Task: estimate the r²SCAN result for ZnPt3Ti2 [C2/m].
Answer: PDOS(E_F) of titanium 3d orbitals per eV per atom of Ti 0.75, PDOS(E_F) of platinum 5d orbitals per eV per atom of Pt 0.16 and PDOS(E_F) of zinc 3d orbitals per eV per atom of Zn 0.008

Q: What does HSE06 give for CuZnPu2O8 [Cmmm]?
A: The calculated E_gap is 2.22 eV.

Q: What does r²SCAN give for Cu5Lu3Tl2S8 [Cm]?
A: The cell volume per atom is 19.6 Å³/atom.

Task: estimate the r2SCAN+U result for NiAgK2Cl6 [I4/m].
Answer: m(Ag) -0.31 μ_B and m(Ni) 1.58 μ_B

Q: What does r2SCAN+rVV10 give for Tl2LiPS4 [Fddd]?
A: The cell volume per atom is 24.9 Å³/atom.

Task: estimate the r²SCAN result for La4PdS7 [C2/m].
Answer: volume-normalised absorption cross-section of a small spherical particle in water over 400–700 nm 4.1 μm²/μm³ and volume-normalised absorption cross-section of a small spherical particle in water over 700–1350 nm 2.4 μm²/μm³

Q: What does r²SCAN give for Tl3Ba7O2 [Cmmm]?
A: The net spin moment is 0.05 μB/atom.

Q: What does r²SCAN give for Ir2ZnSi [Cmcm]?
A: The shortest Ir–Si bond length is 2.39 Å and the shortest Ir–Zn bond length is 2.70 Å.